Computed values

- CsZrPS5 (P-1, triclinic): r²SCAN+rVV10 CBM effective mass 2.00 m_0